Computed values

| Compound | Theory | Result |
|---|---|---|
| asymmetric 26.5° grain boundary (7 -12 4)/(-13 -6 2) (Σ19) in fcc Ir | r2SCAN meta-GGA | largest interstitial site radius, center to nearest nucleus 2.23 Å |
| (314)-twinned interface between two C11b MoSi₂ crystals | r2SCAN meta-GGA | distance from the centre of the largest interstitial void to the nearest atomic nucleus 2.29 Å |